Calculated properties

HSE06 run on CdCN₂ (P6₃/mmc) finished: computed band gap = 3.5 eV
r2SCAN run on Mg₁₆Cr₃S₁₉ (R3) finished: formation energy from the elements = -1.5 eV per atom
PBEsol run on Y3BO (C2/m) finished: shear modulus μ = 44 GPa, modulus of elasticity = 111 GPa
AMSET without the carriers' screening of phonons (r2SCAN's bands fitted to HSE06's, with spin-orbit coupling) run on HgP₂ (Pna2₁), temperature: 600, bands: hse06, carriers: holes, doping: 19 finished: S (AMSET, p = 10¹⁹ cm⁻³, T = 600 K) = 442 uV/K, p-type PF_max (AMSET, 600 K) = 24.8 μW/(cm K²), AMSET best-axis power factor S²σ at optimal hole doping at 600 K = 34.7 μW/(cm K²), thermoelectric power factor (PF) anisotropy ratio, best/worst axis, with hole doping optimized for the best axis (AMSET, T = 600 K) = 2.9, p-type zT_max at 600 K for an assumed κ_lat = 0.86
r2SCAN run on Cs₂PbSi (I4̄c2) finished: magnetic moment = 0.0 Bohr magnetons per atom
HSE06 run on K₃NiH₄Br (P4/nmm) finished: computed band gap = 3.3 eV
DD-RSH-CAM with spin-orbit coupling run on SrMg₂P₂ (P3̄m1) finished: computed band gap = 2.4 eV
r2SCAN run on RbTaN₂ (100) (I4̄2d) finished: surface energy γ = 1.7 J m-2
HSE06 run on PbLa₂Ti₄O₁₂ (Amm2) finished: computed band gap = 3.5 eV
r2SCAN+D4 run on AgSe (R3̄m) finished: formation energy from the elements = 0.0 eV per atom
PBEsol run on TaRe₂B (Cmcm) finished: bulk modulus B0 = 343 GPa
r2SCAN+U run on Na₂NiTiO₄ (100) (Pbcm) finished: surface energy γ = 1.1 J m-2
r2SCAN run on Sc2Ru3Si (P63/mmc), (10-11) surface finished: surface energy γ = 2.0 J m-2
r2SCAN run on Bi₄Ti₃O₁₂ (I4̄3d) finished: bulk modulus B0 = 44 GPa
DD-RSH-CAM with spin-orbit coupling run on SrPtH4 (Immm) finished: computed DD-RSH-CAM minimum direct gap minus fundamental gap = 0.78 eV
r2SCAN run on NiCuP₄ (P2/m) finished: density = 4.69 g/cm3, energy relative to the most stable decomposition products = 144 meV atom⁻¹, cohesive energy per atom = 3.84 eV per atom, electronic DOS g(EF) = 0.34 per eV per atom
PBEsol run on CaTm5MgS8 (Immm) finished: formation energy from the elements = -2.0 eV per atom
r2SCAN+rVV10 run on CuS₂ (101) (Pnnm) finished: work function = 5.3 eV
r2SCAN run on MoTc2Si (P42/mmc) finished: mean atomic volume = 14 Å³/atom
r2SCAN+U run on WBO₄ (I4₁/a) finished: magnetic moment = 0.0 Bohr magnetons per atom
r2SCAN run on Cs8Zn3BeTi4O16 (C2) finished: density = 4.84 g/cm3, energy relative to the most stable decomposition products = 15 meV atom⁻¹, cohesive energy per atom = 4.88 eV per atom
r2SCANh run on Li5Sc4WIr4AuSn5 (I-4) finished: mean atomic volume = 17 Å³/atom
r2SCAN+rVV10 run on ScInSe2 (R-3m), (0001) surface finished: IP = 4.3 eV
r2SCAN+U run on V₂Mo₃O₁₄ (P2/c) finished: bulk modulus B0 = 63 GPa